{"formula": "α-Al2O3", "sg": "R-3c, #167", "case": "(C_Al–Vac_Al) defect complex, charge +1, spin 3/2, about C1 symmetry, nucleus: O with 4 Al at 1.87 to 2.01 Å, 10.32 Å from the atom with the most spin", "xc": "DD-PBE0 on HSE06 geometries", "remark": "a state with opposed spins is lower; the ground state is unsure", "isotropic ¹⁷O hyperfine coupling a [MHz]": -9.53, "axial ¹⁷O hyperfine coupling b (A∥ = a + 2b) [MHz]": -7.02, "quadrupole coupling eQVzz/h of ¹⁷O [MHz]": 3.12, "net spin on the atom (in its Voronoi cell) [electrons]": 0.117}
{"formula": "Al diffusion along the Σ13 (431)[-111] symmetric tilt grain boundary in fcc Cu", "xc": "r2SCAN", "remark": "this method missed its lab check", "energy of the substitutional Al above the most stable state of Al there [eV]": 0.00, "energy of the pair of substitutional Al and a vacancy on Cu sites above the most stable state of Al there [eV]": 0.15, "energy of the Al interstitial or interstitialcy above the most stable state of Al there [eV]": 0.16}
{"formula": "an extra La atom in amorphous Ta39Al14N47", "case": "relaxed from the largest voids, mean over sites", "xc": "PBEsol on r2SCAN geometries", "remark": "the same calculation in r2SCAN missed its lab check; a learned potential made the glass; other atoms move most in some hops; single hops understate the barrier to diffusion", "barrier of the easiest single hop [eV]": 2.37, "solution energy at the easiest hop's saddle (against bulk La) [eV]": 2.42}
{"formula": "Si(001)-(2×1):H surface (termination intact outside the sites involved)", "case": "band of the Si-Cl stretch of Cl bonded to Si (one mode per cell) at the reacting site before the step Cl* + H* → HCl(g) (with one atom from each of two neighbouring top atoms that aren't dimerised (SiH-Cl and SiH-H); each site atom also has an outer H), A_cell = 2.4 nm²", "xc": "rev-vdW-DF2", "remark": "not checked against measurements", "infrared intensity (per cell, field normal to the surface) [km/mol]": 23}
{"formula": "gaseous SnCl3(NEtMe)", "case": "name: trichloro(ethylmethylamido)tin", "xc": "G0W0@ωB97X-D3(BJ)//ωB97X-D3(BJ)", "remark": "not checked against measurements", "binding energy of occupied level 8 (counted from the highest, with levels of like energy grouped) [eV]": 14.0, "binding energy of occupied level 9 (counted from the highest, with levels of like energy grouped) [eV]": 15.1, "binding energy of occupied level 10 (counted from the highest, with levels of like energy grouped) [eV]": 15.6, "binding energy of occupied level 11 (counted from the highest, with levels of like energy grouped) [eV]": 16.2, "binding energy of occupied level 12 (counted from the highest, with levels of like energy grouped) [eV]": 16.4, "binding energy of occupied level 13 (counted from the highest, with levels of like energy grouped) [eV]": 17.2}
{"formula": "bare (111)-oriented rhodium surface", "case": "C atom (bonded to 3 H and N; one of 3 alike) of intact adsorbed AlH3(NMe3), surface concentration Γ = 1.01 nm⁻²", "xc": "r2SCAN on r2SCAN+rVV10 geometries", "remark": "partly dissociated, with a bond stretched by over 18%", "Bader charge of C (ground state) [e]": 0.22}
{"formula": "wurtzite ZnO", "sg": "P6_3mc, #186", "case": "(N_O–Vac_Zn) defect complex, M_tot = 1 μ_B at q = +2, M_tot = 2 μ_B at q = +1", "xc": "DD-r2SCAN", "remark": "one charge is never the lowest (negative U); the same atoms are lower as another defect; it has rearranged away from the named sites", "transition level above valence band (+2/+1) [eV]": 1.74, "transition level below conduction band (+2/+1) [eV]": 1.61}
{"formula": "non-crystalline In-Zn oxide of metal composition In:Zn = 5:1", "case": "102 O atoms, melt-quench model no. 3, without defects", "xc": "HSE06 on r2SCAN geometries", "remark": "such values missed their lab check; a learned potential made the glass", "mean size of the quadrupole coupling C_Q of ¹⁷O (over all) [MHz]": 3.02, "mean size of the quadrupole coupling C_Q of ¹⁷O (over the 27 bonded to 3 metals) [MHz]": 4.55, "mean size of the quadrupole coupling C_Q of ¹⁷O (over the 73 bonded to 4 metals) [MHz]": 2.47}
{"formula": "amorphous phase of In-Ga-Zn-O with 3:2:1 cation stoichiometry", "case": "O atom (bonded to 3 In and 1 Ga at 1.91 to 2.45 Å), melt-quench model no. 7, without defects", "xc": "r2SCAN", "remark": "such values missed their lab check; a learned potential made the glass; the sign means little, as η is near 1", "quadrupole coupling C_Q of ¹⁷O [MHz]": -4.02, "field-gradient asymmetry η": 0.95}
{"formula": "clean monoclinic ZrO2(-111) slab", "case": "O atom (bonded to C and Si, and to Zr of the surface) of intact adsorbed SiMe3(OMe), surface concentration Γ = 0.75 nm⁻²", "xc": "r2SCAN+rVV10", "remark": "at best metastable, as a reacted form is lower", "bond length O-C [Å]": 1.45, "bond length O-Si [Å]": 1.70, "bond length O-Zr (to the surface) [Å]": 2.38, "height above the adsorbate-free surface's top heavy atom [Å]": 1.3}
{"formula": "I atom transfer from adsorbed SiCl2I2 to the Si-terminated Mo5Si3(110) surface, leaving SiCl2I*", "xc": "rev-vdW-DF2", "remark": "not checked against measurements", "reaction energy (each species adsorbed separately) [eV]": -1.92}
{"formula": "surface reaction SiH3Cl_ad → SiH3_ad + Cl_ad on Si-terminated CoSi2(111) in the presence of 5.4 coadsorbed Co per nm²", "case": "lateral cell area: 1.12 nm²", "xc": "rev-vdW-DF2", "remark": "this method missed its lab check on clean surfaces' barriers; an adsorbed state may be short-lived; it may split as it lands; the barrier may be too low, as DFT didn't follow the whole path", "activation barrier from the adsorbed reactant [eV]": 0.57}
{"formula": "Mo(110) with no preadsorbed species", "case": "band of the bend of NH bonded to three Mo (2 modes per cell) at the reacting site after the step NH2* → NH* + H* (earlier: NH2 is adsorbed alone), A_cell = 1.1 nm²", "xc": "PBEsol", "remark": "not checked against measurements; the product may have lower forms", "infrared intensity (per cell, field normal to the surface) [km/mol]": 0.4}
{"formula": "substitutional Pb on the Te site in freestanding 2H-MoTe2 monolayer", "xc": "HSE06", "remark": "such sites, shapes and spins missed their lab check", "net spin moment (charge +1) [μB]": 1, "distance from the Pb atom to its nearest neighbour, Mo (charge +1) [Å]": 3.09, "Bader charge of the Pb atom (charge +1) [e]": 0.44, "net spin moment (charge 0) [μB]": 2, "distance from the Pb atom to its nearest neighbour, Mo (charge 0) [Å]": 3.06, "Bader charge of the Pb atom (charge 0) [e]": 0.34}
{"formula": "amorphous phase of In-Ga-Zn-O with 1:4:1 cation stoichiometry", "case": "O atom (bonded to 1 In, 2 Ga and 1 Zn at 1.85 to 2.22 Å), melt-quench model no. 5, without defects", "xc": "HSE06 on r2SCAN geometries", "remark": "such values missed their lab check; a learned potential made the glass", "quadrupole coupling C_Q of ¹⁷O [MHz]": 3.53}
{"formula": "amorphous Ga2O3", "case": "O atom (bonded to 3 Ga; 3.22 Å from the defect) at an O vacancy (charge 0; the missing O was bonded to 4 Ga; nearest metals Ga at 1.2 Å, Ga at 1.7 Å, Ga at 2.2 Å, Ga at 2.5 Å and Ga at 3.5 Å)", "xc": "r2SCAN", "remark": "such values missed their lab check; a learned potential made the glass; the sign means little, as η is near 1", "quadrupole coupling C_Q of ¹⁷O [MHz]": 5.27, "field-gradient asymmetry η": 0.94}
{"formula": "clean Si(001)-2×1 with its top two layers of Ge", "case": "neutral Bi atom on Si's site, lateral cell area of 2.36 nm²", "xc": "HSE06-D3(BJ)//r2SCAN+rVV10", "remark": "r2SCAN+rVV10 missed its lab check; includes a rearrangement of the surface; its electronic state is in doubt; may include the trapping of the dopant's carrier; the reference's carrier lies at the surface, so it depends on that one's depth", "segregation energy from the ninth atomic layer to the third atomic layer (under a dimer row) (negative if favourable) [eV]": -0.53}
{"formula": "ordered Hf0.5Zr0.5O2", "sg": "Pc, #7", "case": "(Y_Hf–Vac_O) defect complex, polar orthorhombic phase, Hf and Zr in alternate (001) planes, charge -1, on the O site with 2 Hf at 2.12 to 2.24 Å and 2 Zr at 2.15 to 2.26 Å, atom: Y with 7 O at 2.17 to 3.03 Å, part of the defect", "xc": "PBEsol ΔSCF on r2SCAN geometries", "remark": "such values missed their lab check, which had only other elements", "core-level Y 3d binding-energy shift (relative to Y on Hf's site at charge -1) [eV]": -0.25}
{"formula": "non-crystalline Ga-Zn oxide of metal composition Ga:Zn = 1:1", "case": "O atom (bonded to 1 Ga and 2 Zn; 2.78 Å from the defect) at interstitial H (charge -1; as H on metal; nearest metals Zn at 1.6 Å, Zn at 1.8 Å, Ga at 2.8 Å, Zn at 2.9 Å and Zn at 2.9 Å)", "xc": "r2SCAN", "remark": "not checked against measurements; a learned potential made the glass; usually not the lowest form at this charge; without the cell's charged background, about 0.2 eV higher per unit of positive charge; with the core hole its sign may differ", "initial-state O 1s binding-energy shift (relative to its element's mean in the defect-free film) [eV]": -0.36, "initial-state O 1s binding-energy shift (relative to the same atom without the defect) [eV]": -0.28}
{"formula": "a Si vacancy near the interface of HfSiO4 on Si(001)", "case": "8.6 Å into the Si from interface 1, the upper (001) face of Si against HfSiO4, at a site bonded to 4 Si, Fermi level at the VBM of Si, against Si", "xc": "HISS", "remark": "one site in one model; not checked against measurements", "formation energy (charge +1) [eV]": 4.20, "formation energy (charge 0) [eV]": 4.69, "formation energy (charge -2) [eV]": 6.92}
{"formula": "grain boundary diffusion of Si along the Σ5 (210)[001] symmetric tilt grain boundary in fcc Ir", "xc": "r2SCAN", "remark": "this method missed its lab check", "energy of the substitutional Si above the most stable state of Si there [eV]": 0.00, "energy of the pair of substitutional Si and a vacancy on Ir sites above the most stable state of Si there [eV]": 1.27, "energy of the Si interstitial or interstitialcy above the most stable state of Si there [eV]": 0.46}
{"formula": "SiH4 adsorbed on Si-terminated C54-TiSi2(111) precovered with 10.3 CH3 per nm²", "case": "1.36 nm² cell", "xc": "rev-vdW-DF2", "remark": "this method missed its lab check on clean surfaces; the surface itself rearranges; the layer has a lower arrangement that the search missed; may include a further rebuilding of the surface", "adsorption energy (negative if bound) [eV]": -0.23}
{"formula": "As-substituted zinc blende AlN (4.17% of anion sites)", "case": "Al48N46As2 supercell, zero stress", "xc": "PBEsol", "remark": "the same calculation in HSE06 missed its lab check", "calculated band gap (counting any defect levels) [eV]": 1.9}
{"formula": "(10-10) face of AlN with all outermost Al singly OH-terminated and all outermost N singly H-terminated", "case": "reaction O-H* + TiCl4 → O-TiCl3* + HCl (first ligand exchange), lateral cell size 0.93 nm²", "xc": "rev-vdW-DF2//r2SCAN+rVV10", "remark": "not checked against measurements; other bonds change too", "reaction energy (from the separated reactants to the separated products) [eV]": -0.64, "reaction energy (from the separated reactants to the adsorbed products, before desorption) [eV]": -0.98, "desorption energy of the gaseous product [eV]": 0.34}